Calculated properties

At the rev-vdW-DF2 level, HCOOH adsorbed on Rh(111) precovered with 9.9 F per nm² (1.01 nm² cell) shows a nearest surface Rh distance from adsorbate O of 2.06 Å, a longest O-C bond length in the adsorbate of 1.28 Å, a length of the C–H bond in the adsorbed state of 1.10 Å and a length of the O–H bond in the adsorbed state of 1.03 Å.